First-principles data

rhombohedral Ag17AsPt9 in R3m, #160, (10-14) surface by DFT (PBEsol) → surface energy 1.37 J m⁻²
orthorhombic SSc3Se2 in Immm, #71, (103) surface by DFT (r2SCAN) → surface energy 0.52 J m⁻²
orthorhombic Fe2Ga3Mn in Cmmm, #65, (100) surface by DFT (r2SCAN) → surface energy 1.49 J m⁻²
orthorhombic GeMnTm in Pnma, #62, (201) surface by DFT (r2SCAN) → surface energy 1.51 J m⁻²
monoclinic CuHg2InSe4 in Cm, #8, (11-1) surface by r²SCAN+rVV10 → surface energy 0.35 J m⁻²
monoclinic Ge4Sc2Ta3 in P21/c, #14, (011) surface by DFT (r2SCAN) → surface energy 1.89 J m⁻²
orthorhombic S2Sc4Tl in Cmcm, #63, (131) surface by r²SCAN+rVV10 → surface energy 1.26 J m⁻²
Zr3Rh4Ga8 in Fm-3m, (110) surface by DFT (r2SCAN) → surface energy 1.47 J m⁻²
ZrBi2 in Pnnm, (010) surface by DFT (r2SCAN) → surface energy 0.76 J m⁻²
hexagonal As7Ni12Y2 in P-6, #174, (11-20) surface, no spin by r²SCAN+rVV10 → surface energy 1.62 J m⁻²
Bi12GaO20 in I23, (110) surface by r²SCAN+rVV10 → surface energy 0.71 J m⁻²
hexagonal InLaRh in P-62m, #189, (20-21) surface by DFT (r2SCAN) → surface energy 1.01 J m⁻²
cubic mercury ferrite (HgFe2O4) in Fd-3m, #227, (100) surface by r²SCAN+U+rVV10 → surface energy 1.07 J m⁻²
orthorhombic Ca2IrLa in Pnma, #62, (031) surface by r²SCAN+rVV10 → surface energy 0.69 J m⁻²
TaFeSi2 in Immm, (010) surface by DFT (r2SCAN) → surface energy 2.27 J m⁻²
monoclinic Ag8AlCd16Ga7S32 in Cm, #8, (110) surface by DFT (r2SCAN) → surface energy 0.36 J m⁻²
hexagonal NiSn in P63/mmc, #194, (21-30) surface, no spin by DFT (r2SCAN) → surface energy 1.35 J m⁻²
Mn5Si3-type Si3Y5, (0001) surface by r²SCAN+rVV10 → surface energy 1.37 J m⁻²
tetragonal ordered Mg0.2Zn0.8Te in I-4, #82, (130) surface by DFT (r2SCAN) → surface energy 0.39 J m⁻²
orthorhombic LiPd3Si2 in Imm2, #44, (121) surface by DFT (r2SCAN) → surface energy 1.30 J m⁻²
tetragonal HfNb4Sb4 in I4/m, #87, (110) surface by DFT (PBEsol) → surface energy 0.97 J m⁻²
wurtzite indium nitride, (11-20) surface by r²SCAN+rVV10 → surface energy 1.72 J m⁻²
cubic Al26P27Y in F-43m, #216, (331) surface by DFT (r2SCAN) (remark: may be polar) → surface energy 1.26 J m⁻²
monoclinic As6NiRh in C2/m, #12, (110) surface, no spin by r²SCAN+rVV10 → surface energy 1.13 J m⁻²
half-Heusler YNiBi in F-43m, (210) surface, no spin by r²SCAN+rVV10 → surface energy 1.49 J m⁻²
hexagonal titanium monosulfide (TiS) in P-6m2, #187, (10-11) surface by r²SCAN+rVV10 → surface energy 1.83 J m⁻²
hexagonal Ga6LaPt4 in P-6m2, #187, (10-10) surface by r²SCAN+rVV10 → surface energy 1.46 J m⁻²
monoclinic ditellurium pentoxide (Te2O5) in P21, #4, (102) surface by DFT (r2SCAN) → surface energy 0.75 J m⁻²
hexagonal Eu3Ge5 in P-62m, #189, (21-30) surface by DFT (r2SCAN) → surface energy 0.81 J m⁻²
orthorhombic CoScZr2 in Pnma, #62, (021) surface, no spin by DFT (r2SCAN) → surface energy 1.68 J m⁻²
ZnIn2PbP4 in I-42m, (001) surface by DFT (r2SCAN) → surface energy 0.70 J m⁻²
cubic Bi7MnNi8Y8 in F-43m, #216, (101) surface by DFT (r2SCAN) → surface energy 1.31 J m⁻²